DFT results

* rhombohedral YTh₄N₅ (#166): r²SCAN mean linear thermal expansion coefficient at 300 K within the full quasi-harmonic approximation (r2SCAN) 7.5 ppm/K, proportion of the positive part of the thermal expansion coefficient α at 300 K cancelled by phonons with Grüneisen parameter γ < 0, from the r2SCAN functional 0.00 %, mean thermal pressure coefficient over 300–1000 K (r2SCAN) 4.23 MPa/K